At the RPA@r2SCAN level, NbW3C4 [Fmm2] shows an E_f of -0.2 eV per atom.
At the DFT (PBEsol) level, Ta2VMo3 [P4/mmm] shows an E_f of -0.1 eV per atom.